DFT results

Calculations on the ZrTaSi (001) surface in I4/mmm, No. 139 (21.9 Å thick layer) with GAM (remark: doubtful: it includes the strain energy of another functional's geometry) yield an E$_{surf}$ of 1.94 J m⁻².
Calculations on the Ir$_{4}$Co (110) surface in I4/m, No. 87 (4.2 Å thick layer) with r2SCAN (remark: doubtful: it includes the strain energy of another functional's geometry) yield an E$_{surf}$ of 3.23 J m⁻².
Calculations on the TiCoSi$_{4}$ (11$\bar{2}$0) surface in R$\bar{3}$m, No. 166 (7.2 Å thick layer) with r2SCAN yield an E$_{surf}$ of 1.85 J m⁻².
With LDA, we obtain for the ScZrIn (100) surface in I4mm, No. 107 (8.2 Å thick layer) (remark: doubtful: it includes the strain energy of another functional's geometry) an E$_{surf}$ of 1.78 J m⁻².
With PET-OMat-S (machine-learned potential), we obtain for the Rb$_{2}$NaMnF$_{6}$ (100) surface in I4/mmm, No. 139 (5.9 Å thick layer) an E$_{surf}$ of 0.36 J m⁻².
With PET-MAD-S 1.6 (machine-learned potential), we obtain for the (10-10) surface of Cs5CuBi2 in R-3m (9.3 Å film) an E$_{surf}$ of 0.28 J m⁻².
With HSE06, we obtain for the NiIn$_{2}$ (010) surface in Fddd, No. 70 (11.7 Å thick layer) (remark: doubtful: it includes the strain energy of another functional's geometry) an E$_{surf}$ of 0.78 J m⁻².
Calculations on the FrGaS$_{2}$ (001) surface in C2/c, No. 15 (8.2 Å thick layer) with HSE06 yield an E$_{surf}$ of 0.38 J m⁻².